Be$_4$ZrN$_4$ (I422, no. 97); DFT (r2SCAN); calculated density: 3.76 g/cc; cohesive energy per atom: 5.41 eV atom⁻¹
CaTi$_2$O$_5$ (Pmmn, no. 59); hybrid DFT (HSE06); magnetic moment per atom: 0.00 μB per atom
LiMgMnIn$_{14}$As$_{16}$ (Fmm2, no. 42); r²SCAN+rVV10; bulk elastic modulus: 58 GPa
SmFe2Si2 (I4/mmm); DFT (r2SCAN); calculated density: 6.56 g/cc; energy relative to competing phases: -17 meV/atom; density of states at the Fermi level: 0.27 per eV per atom